* Ge5 Si1 (P2<sub>1</sub>/m, #11), (010) surface plane, H-terminated 4.0 Å slab: HISS calculated minimum vertical band gap 3.073 eV
* 1T-NbS<sub>2</sub>, Zn-on-Nb substitution (Zn<sub>Nb</sub>), on 1 of 9 sublattice sites: HSE06+D3(BJ) energy of substitution 2.8 eV
* Al2 Cu2 Ni1 (Cm, #8): EAM (force field) (remark: without LO-TO splitting) highest phonon wavenumber at q = 0 (without LO–TO splitting) 298 cm-1
* Y2CI2, Hf substituting for Y in a sheet, 1 in 14: GGA-PBEsol (remark: doubtful) net spin magnetisation per cell 0.236 μB, largest single-site spin moment (m<sub>max</sub>) 0.007 μB
* As3 Ga2 In3 P2 (Cm, #8), (010) surface plane, 4.1 Å thick film: HSE E<sub>vac</sub> − E<sub>CBM</sub> 3.3 eV
* Ba1 O4 Y2 (Cmcm, #63), Sc-on-Ba substitution (Sc<sub>Ba</sub>), on 1 of 4 sublattice sites: r2SCAN+SOC energy of substitution 1.1 eV
* As1 P1 Sr2 Zn1, (100) surface slab, thickness ≈ 14 Å, indices referred to the ordered cell: r²SCAN E<sub>vac</sub> − E<sub>VBM</sub> 3.2 eV
* Cr1 N5 Ti2 Zr2 (R3m, #160), neutral antisite Zr on the Cr sublattice (Zr<sub>Cr</sub>), 40 atoms per supercell: GGA-PBEsol N(E) within ~0.4 eV of E<sub>F</sub> 0.366 states/eV per atom, spin polarisation near the Fermi level -3.05 %, largest single-site spin moment (m<sub>max</sub>) 1.850 μB
* Ag1 B1 C4 N4 (P-43m, #215), Ca-on-Ag substitution (Ca<sub>Ag</sub>), on 1 of 4 sublattice sites: HSE (remark: doubtful: it includes the strain energy of another functional's geometry) energy of substitution -2.0 eV
* Sc6 Se1 Te2 (C2/m, #12): PET-MAD-S 1.6 (machine-learned potential) K<sub>0</sub> 69 GPa
* Sc5SbTe4 (I4/m), Se substituting for Te, 1 in 12: GGA-PBEsol N(E) within ~0.4 eV of E<sub>F</sub> 0.639 states/eV per atom
* K2HgSnSe4 (I-42m): HSE calculated largest gap near E<sub>F</sub> 2.409 eV, calculated energy gap between occupied and unoccupied states 2.409 eV; vs measured: K2HgSnSe4 (tetragonal): band gap 2.01 eV
* rocksalt YN (Fm-3m, #225), vanadium-on-Y substitution, on 1 of 16 sublattice sites: PBEsol+DMFT max. long-lived d moment (PM state) 1.250 μB, max. instantaneous d moment 1.952 μB
* Sc2SeS (P63/mmc), (11-20) surface, 9.2 Å film: DFT-LDA N(E) within ~0.4 eV of E<sub>F</sub> 0.651 states/eV per atom
* Se4 W1 Zn1 (Pnc2, #30): PET-OMat-S (machine-learned potential) Hill-averaged shear modulus G<sub>H</sub> 25.17 GPa, aggregate Young's modulus Y (VRH) 65.38 GPa, isotropic Poisson ratio (VRH) 0.298, polycrystalline P-wave velocity 3.518 km/s, polycrystalline shear wave velocity 1.885 km/s, Debye temperature from elastic constants 223.4 K
* Ac1 H1 O2 (P2<sub>1</sub>, #4), (100) surface plane, 8.5 Å thick film: MS2 calculated energy gap 3.3 eV